First-principles data

| crystal | space group | case | theory | result |
|---|---|---|---|---|
| PdNb2S3Se3 | - | ultrathin sheet, isotropic in-plane strain of +2.4% | r²SCAN | mean distance to the nearest neighbour 2.461 Å; height between the outermost atoms 3.414 Å; shortest distance from Se to its first shell of neighbours 2.473 Å; longest distance from Se to its first shell of neighbours 3.419 Å |
| Fe2BiAsO6 | R3 | +3% biaxial strain in the (0001) plane, other dimensions held | PBEsol | mean distance to the nearest neighbour 1.918 Å; shortest distance from Bi to its first shell of neighbours 2.259 Å; longest distance from Bi to its first shell of neighbours 2.700 Å |
| FeCoPt | I4mm | on the lattice of FeCoNi | PBE | mean distance to the nearest neighbour 2.439 Å; mean distance from the Pt site to its 12 nearest neighbours 2.552 Å |
| orthorhombic LaInO3 | - | +1.5% [010] uniaxial strain, lateral dimensions fixed | PBE | mean distance to the nearest neighbour 2.241 Å; shortest distance from O to its first shell of neighbours 2.190 Å; longest distance from O to its first shell of neighbours 2.501 Å |
| A15 Mo3Si | Pm-3n | -3% biaxial strain in the (110) plane, other dimensions held | PBE | mean distance to the nearest neighbour 2.468 Å; shortest distance from Mo to its first shell of neighbours 2.378 Å; longest distance from Mo to its first shell of neighbours 2.977 Å |
| tetragonal Pt2Si | I4/mmm | +1.5% [001] uniaxial strain, lateral dimensions fixed | PBE | mean distance to the nearest neighbour 2.504 Å; shortest distance from Si to its first shell of neighbours 2.504 Å; longest distance from Si to its first shell of neighbours 2.504 Å |
| rhombohedral In7PAs6 | R3 | +3% equibiaxial strain in (11-20), other strain components zero | PBEsol | mean distance to the nearest neighbour 2.647 Å; shortest distance from In to its first shell of neighbours 2.596 Å; longest distance from In to its first shell of neighbours 2.701 Å |
| ScTaO4 | P2/c | on the lattice of LuTaO4 | PBE | mean distance to the nearest neighbour 1.994 Å; mean distance from the Sc site to its 6 nearest neighbours 2.183 Å |
| tetragonal ScGaN2 | P4/mmm | using the ScAlN2 cell parameters | PBE | mean distance to the nearest neighbour 2.166 Å; mean distance from the Ga site to its 6 nearest neighbours 2.169 Å |
| CoNiAl2 | P21 | -3% uniaxial strain along [100], other dimensions held | r²SCAN | mean distance to the nearest neighbour 2.351 Å; shortest distance from Al to its first shell of neighbours 2.338 Å; longest distance from Al to its first shell of neighbours 2.855 Å |
| HfS2 | - | ultrathin sheet | PBEsol | mean distance to the nearest neighbour 2.530 Å; height between the outermost atoms 2.887 Å; lattice constant a 3.598 Å; mean distance from the Hf site to its 6 nearest neighbours 2.530 Å |
| Sn2Cd2P2IBr | - | sheet | PBEsol | mean distance to the nearest neighbour 2.725 Å; height between the outermost atoms 9.163 Å; lattice constant a 4.089 Å; lattice constant b 4.504 Å; mean distance from the Cd site to its 3 nearest neighbours 2.615 Å |